DFT results

Experimentally, KBr (Fm-3m) has a static permittivity of 4.9 (B1, at 100 Hz to 10 GHz). With PBEsol, we obtain for rock-salt KBr [Fm-3m] a static ε_r of 5.3.
Calculations on Ge1 O4 Sn1 [Pmma] (2 + 2 superlattice) with PBEsol yield a static ε_r of 13.8.